Computed values

compound  symmetry  case  theory  workfunction [eV]
NaHf₄N₅  I4/m  (001) surface  r2SCAN meta-GGA  2.01